Simulation summary

Calculations on triclinic MnHgC$_4$N$_4$S$_4$ (P1) with Hartree-Fock yield a computed largest energy gap near the Fermi level of 10.21 eV and a computed gap between the highest occupied and lowest unoccupied levels of 10.21 eV. With HSE06 hybrid DFT, we obtain for the In$_{\mathrm{Ta}}$ defect in cubic double perovskite strontium aluminum tantalate (substitution level 1/4) (remark: doubtful) a total spin moment per cell of 0.500 μB and a max. atomic spin moment m$_s$ of 0.047 μB. Calculations on the (101) face of tetragonal Mg$_4$Pd$_5$Cu (P4/mmm) (12.3 Å thick) with HSE06 hybrid DFT (remark: doubtful: it includes the strain energy of another functional's geometry) yield an E$_{surf}$ of 1.51 J/m². With r2SCAN+SOC, we obtain for Y substituting for Ta (site 1 of 2) in 6R-TaSe2 (R3m) (1 in 8) (remark: doubtful: it includes the strain energy of another functional's geometry) a substitution energy of -1.76 eV. Calculations on the (101) face of tetragonal Nb$_5$Ir$_4$Pd (P4/mmm) (11.2 Å thick) with DFT (PBEsol) yield a density of states N(E) averaged over approximately E$_F$ ± 0.2 eV of 0.851 states/eV per atom. With PET-OMat-S (machine-learned potential), we obtain for the (11-20) face of hexagonal Ti$_4$SnC$_2$Se (P-6m2) (6.4 Å thick) an E$_{surf}$ of 1.89 J/m². Calculations on the (010) face of monoclinic tantalum(IV) oxide (P2$_1$/c) (7.2 Å thick) with DFT (PBEsol) yield an ionization potential (IP) of 4.37 eV. With HISS, we obtain for the (010) face of orthorhombic LaYIrGa (Amm2) (10.4 Å thick) (remark: doubtful: it includes the strain energy of another functional's geometry) an E$_{surf}$ of 1.00 J/m². Calculations on orthorhombic BaCaGa$_6$SiGe (Amm2) with MS0 (remark: doubtful: it includes the strain energy of another functional's geometry) yield a formation energy of -0.33 eV per atom. Calculations on the V$_{\mathrm{Au}}$[0] defect (site 3 of 5) in orthorhombic TaAu$_5$ (Amm2) (in the tantalum-rich limit, using a cell of 36 atoms) with DFT (PBEsol) yield a ΔE$_f$ of 0.55 eV. With HSE12s, we obtain for orthorhombic Sr$_2$Si$_3$ (Cmcm) a computed energy gap of 0.00 eV. Calculations on the Si$_{\mathrm{Li}}$ defect (site 3 of 3) in rhombohedral Li$_7$TaO$_6$ (R3) (3.57% Si substitution) with HSE06 hybrid DFT (remark: doubtful: a label or description may not fit the structure that was computed) yield a mean distance between the dopant and its 4 nearest neighbours of 1.912 angstrom. With r2SCAN meta-GGA, we obtain for monoclinic Mn$_6$InGa$_3$Al$_2$ (Cm) a density of states N(E) averaged over approximately E$_F$ ± 0.4 eV of 0.586 states/eV per atom, a spin polarisation of the electronic states near the Fermi level of -29.87 %, a max. atomic spin moment m$_s$ of 3.403 μB and an energy of mixing ΔE$_{mix}$ (reference states: Mn$_3$Ga$_2$Al and Mn$_3$In$_2$Al, both in space group Cmmm) of 29.58 meV atom⁻¹. With DFT-LDA, we obtain for the (11-20) face of rhombohedral CdInSbSe (R3m) (13.4 Å thick) (remark: doubtful: it includes the strain energy of another functional's geometry) an E$_{surf}$ of 0.41 J/m². With PET-OMat-S (machine-learned potential), we obtain for Ti substituting for Y in YIrGa (Pnma) (1 in 8) a substitution energy of 1.10 eV. Calculations on monoclinic Ca$_4$Ru$_2$CoIrSn$_8$ (Cm) with DFT (PBEsol) yield an incompressibility of 80 GPa.